crystal; symmetry; case; functional; remark; electron effective mass m* [m₀]
ordered YOI0.25Br0.75; I4mm, #107; -; MVS; doubtful; 1.44
ordered Sn0.25Ge0.75Se0.5Te0.5; R3m, #160; -2.25% uniaxial deformation along [1-100]; r2SCAN+rVV10; doubtful: the gap is so narrow that the bands may be inverted; 0.24
potassium niobate; Pm-3m, #221; pressurized to 12 GPa; MVS; -; 0.41
GeBiTe3; R-3, #148; -; r2SCAN+D3(BJ); -; 0.12
MgHg2Te3; Cc, #9; -; DFT (PBEsol); doubtful: the gap is so narrow that the bands may be inverted; 0.03
C3H5NS2; P-1, #2; pressurized to 6 GPa; r2SCAN+D3(BJ); -; 1.87
tellurium tetraiodide; I4_1/amd, #141; under biaxial strain of -2.4% in the (001) plane; rev-vdW-DF2; -; 0.91
h-boron nitride; -; under biaxial strain of -4.5% in the (0001) plane; DFT-LDA; -; 0.49
PbLiSeF; P4/nmm; -; HSE06 hybrid DFT; -; 0.31
C14H8S2; P2_1/c, #14; pressurized to 4 GPa; r2SCAN+D3(BJ); -; 1.40
magnesium orthogermanate; I-42d, #122; constrained to the Mg2SiO4 lattice; DFT (PBEsol); -; 0.36
Lu2MoO6; I-42m, #121; -; mTASK; -; 3.69